Simulation summary

F on O's site in amorphous In-Ga oxide (In:Ga = 2:1), at an O site originally bonded to Ga at 1.87 Å, Ga at 1.92 Å, In at 2.24 Å by DD-PBE0 (remark: a learned potential made the glass; not checked against measurements; one site in one model; may include the glass's own relaxation; includes a lasting rearrangement of the glass) -> transition level ε(+/−) measured down from the CBM -0.42 eV